DFT results

Within HSE06 with r2SCAN's spin-orbit shift, the In2Se3-oct/PdS2 vdW heterojunction is found to have a computed band gap E_g of PdS2 of 2.214 eV and a computed band gap E_g of In2Se3-oct of 1.504 eV.

a film of Rh on BP(001) was studied in r2SCAN with HSE06 band edges (remark: this method failed a lab check: a barrier's change between two contacts on one III–V crystal; this method failed a lab check: a barrier's change between two nitrides or other such compounds on Si or Ge), where its electron barrier height equals 1.36 eV and its hole barrier height equals 0.59 eV.

O interstitial at the A-type CoSi2(111)/Si(111) interface (1.95×10¹⁴ cm⁻²) was studied in DFT (r2SCAN) (remark: the contact is strongly strained; a lone dopant may differ; an idealized interface; this method failed its lab check), where its E(interstitial in Si interior) − E(main interface site) equals 0.25 eV, its ΔE (interface interstitial minus main interface site) equals 0.00 eV, its relative energy (Co site in bulk-like CoSi2 vs. main interface site) equals 1.58 eV and its energy of an interstitial in CoSi2 away from the interface, relative to the main interface site equals 1.58 eV.

cubic BP(110) grown on perovskite GdScO3(100) was studied in r2SCAN+rVV10, where its W_sep equals 1.75 J m⁻², its shortest film–substrate distance equals 1.46 Å and its interface dipole barrier equals 2.10 eV.